{"compound": "cubic ScAl₃ (100) on a B3 AlSb (100) substrate", "method": "r2SCAN+rVV10", "remark": "this method failed a lab check: work of separation", "work of separation [J/m^2]": 1.33}
{"compound": "Fm-3m Cs2TeCl6(110) on F-43m ZnS(110)", "method": "r2SCAN+rVV10", "work of separation [J/m^2]": 0.309, "shortest interatomic distance across the interface [Å]": 2.53, "interface dipole potential step ΔV [eV]": -1.11}
{"compound": "cubic YPd₃ (100) on a γ-Sr₂GeSe₄ (010) substrate", "method": "r2SCAN+rVV10", "remark": "this method failed a lab check: work of separation", "work of separation [J/m^2]": 1.35}
{"compound": "body-centered cubic Na (110) on a tetragonal AgInSe₂ (110) substrate", "method": "r2SCAN+rVV10", "shortest interatomic distance across the interface [Å]": 2.84, "interface dipole potential step ΔV [eV]": -1.60}
{"compound": "tetragonal RbAgO (110)/α-CaF₂ (110) stack", "method": "r2SCAN+rVV10 with HSE06 band edges", "valence band step from the substrate to the film [eV]": 3.66, "conduction band step from the substrate to the film [eV]": -2.95}
{"compound": "Hg0.25Cd0.6875Mg0.0625Te/InP0.125Sb0.875 on InSb(110)", "method": "HSE06 with spin–orbit coupling", "remark": "a layer has next to no gap; this method failed a lab check: barrier for electrons", "conduction band step from the first layer to the second layer [eV]": -0.456}
{"compound": "In₀.₆₂₅Al₀.₃₇₅As/GaSb heterojunction, coherently strained to (001)-oriented GaSb", "method": "HSE06 with spin–orbit coupling", "conduction band step from the first layer to the second layer [eV]": 0.419, "valence band step from the second layer to the first layer [eV]": -0.628, "calculated energy gap of the first layer [eV]": 0.798, "calculated energy gap of the second layer [eV]": 0.589}
{"compound": "HfSeS on GaGeTe", "method": "r2SCAN+rVV10", "areal binding energy [meV Å⁻²]": 13.3, "interlayer distance [Å]": 3.52, "potential step due to the interface dipole [eV]": 0.127}
{"compound": "MgS/ZnSe₀.₇₅Te₀.₂₅ heterojunction, coherently strained to (001)-oriented GaAs", "method": "HSE06 with spin–orbit coupling", "conduction band step from the first layer to the second layer [eV]": -0.481, "valence band step from the second layer to the first layer [eV]": -2.12, "calculated energy gap of the first layer [eV]": 4.53, "calculated energy gap of the second layer [eV]": 1.93}
{"compound": "R-3m KErS2(10-14) on P41212 SiO2(100)", "method": "r2SCAN+rVV10", "shortest interatomic distance across the interface [Å]": 2.11}
{"compound": "In₀.₉₃₇₅Ga₀.₀₆₂₅As₀.₄₃₇₅P₀.₅₆₂₅/In₀.₆₈₇₅Ga₀.₃₁₂₅As heterojunction, coherently strained to (001)-oriented InP", "method": "HSE06 with spin–orbit coupling", "conduction band step from the first layer to the second layer [eV]": -0.214, "valence band step from the second layer to the first layer [eV]": -0.230, "calculated energy gap of the first layer [eV]": 0.921, "calculated energy gap of the second layer [eV]": 0.477}
{"compound": "B1 LuN (100) on a cubic Ca₃SnO (100) substrate", "method": "r2SCAN+rVV10", "work of separation [J/m^2]": 1.21, "shortest interatomic distance across the interface [Å]": 2.18, "interface dipole potential step ΔV [eV]": 0.521}
{"compound": "cubic Cu₃Au (100) on a PbFCl-type LaSF (001) substrate", "method": "r2SCAN+rVV10", "shortest interatomic distance across the interface [Å]": 2.36, "interface dipole potential step ΔV [eV]": 0.0296}
{"compound": "tetragonal Ni₃P (110) on a cubic TmMg (110) substrate", "method": "r2SCAN+rVV10", "work of separation [J/m^2]": 3.20, "shortest interatomic distance across the interface [Å]": 2.56, "contact potential across the interface [eV]": 1.05}
{"compound": "R-3m PtTe(0001) on Cmce Ga(001)", "method": "r2SCAN+rVV10", "work of separation [J/m^2]": 0.682, "shortest interatomic distance across the interface [Å]": 2.86, "contact potential across the interface [eV]": 0.456}
{"compound": "zinc-blende BN (110) on an orthorhombic antiperovskite Ba₃GeO (010) substrate", "method": "r2SCAN+rVV10", "work of separation [J/m^2]": 1.11, "shortest interatomic distance across the interface [Å]": 1.42, "interface dipole potential step ΔV [eV]": 2.05}
{"compound": "cubic CaTe (100) with a trigonal PtSe₂ (0001) overlayer", "method": "r2SCAN+rVV10 with HSE06 band edges", "remark": "this method failed a lab check: a barrier's change between two metals on one substrate", "barrier height Φ_Bn [eV]": 1.83, "barrier height Φ_Bp [eV]": 0.192}
{"compound": "SrFI on PtTeS", "method": "r2SCAN+rVV10", "areal binding energy [meV Å⁻²]": 11.3, "interlayer distance [Å]": 3.55, "potential step due to the interface dipole [eV]": -0.203}
{"compound": "cubic VN (100) on a vacancy-ordered double perovskite Cs₂ZrCl₆ (100) substrate", "method": "r2SCAN+rVV10", "remark": "this method failed a lab check: work of separation", "work of separation [J/m^2]": 0.214}
{"compound": "fcc Cu (100) on a cubic YSe (100) substrate, fit 2", "method": "r2SCAN+rVV10", "work of separation [J/m^2]": 1.68, "shortest interatomic distance across the interface [Å]": 2.64, "contact potential across the interface [eV]": 1.86}
{"compound": "hexagonal ZnO (101̄0)/orthorhombic MgSiN₂ (100) stack", "method": "r2SCAN+rVV10 with HSE06 band edges", "valence band step from the substrate to the film [eV]": -0.687, "conduction band step from the substrate to the film [eV]": -3.75}
{"compound": "orthorhombic MnCoSi", "method": "r2SCAN meta-GGA", "maximum local magnetic moment [μ_B]": 3.37, "μ_0M_s [T]": 1.28, "absolute value of the spin polarization at E_F [%]": 5, "FM stabilisation energy against the most favourable competing order [meV per magnetic atom]": 78, "experiment": "ordered moment = 3 μB (TiNiSi type, for Mn, approximate)"}
{"compound": "Si₂Se", "space_group": "No. 63", "method": "TASK", "calculated E_g^dir − E_g (TASK) [eV]": 0.00}
{"compound": "monoclinic Ir₄Si₅ (101̄) on a rhombohedral YOF (0001) substrate", "method": "r2SCAN+rVV10", "remark": "this method failed a lab check: work of separation", "work of separation [J/m^2]": 0.546}
{"compound": "tetragonal MnIr (112) on a cubic MgSe₂ (110) substrate", "method": "r2SCAN+rVV10", "remark": "this method failed a lab check: work of separation", "work of separation [J/m^2]": 2.84}
{"compound": "Mo₃Ge–Ge (110) interface", "method": "r2SCAN with HSE06 band edges", "barrier height Φ_Bn [eV]": 0.630, "barrier height Φ_Bp [eV]": 0.0224}
{"compound": "F-43m CdS(110) on Aea2 Si2CN4(100)", "method": "r2SCAN+rVV10 with HSE06 band edges", "valence band step from the substrate to the film [eV]": 0.729, "conduction band step from the substrate to the film [eV]": -2.93}
{"compound": "α-Li₂O (111)/palmierite-type Ba₃V₂O₈ (011̄5) stack, fit 2", "method": "r2SCAN+rVV10 with HSE06 band edges", "valence band step from the substrate to the film [eV]": 1.89, "conduction band step from the substrate to the film [eV]": 3.21}
{"compound": "tetragonal AlGaAs₂ (100) [zincblende (110)] on a hexagonal LaSeF (101̄2) substrate, fit 2", "method": "r2SCAN+rVV10", "work of separation [J/m^2]": 0.753, "shortest interatomic distance across the interface [Å]": 1.74, "interface dipole potential step ΔV [eV]": 1.52}
{"compound": "Fm-3m NbN(100) on I4/mmm K2HgO2(001)", "method": "r2SCAN+rVV10 with HSE06 band edges", "remark": "this method failed a lab check: a barrier's change between two metals on one substrate", "barrier height Φ_Bn [eV]": 1.64, "barrier height Φ_Bp [eV]": 1.64}
{"compound": "TiTc", "space_group": "Pm-3m", "method": "r2SCAN meta-GGA", "bulk modulus B_0 [GPa]": 217}
{"compound": "I4/mmm Ba2ZrO4(001) on F-43m AlAs(110)", "method": "r2SCAN+rVV10", "work of separation [J/m^2]": 0.779, "shortest interatomic distance across the interface [Å]": 1.73, "interface dipole potential step ΔV [eV]": -2.59}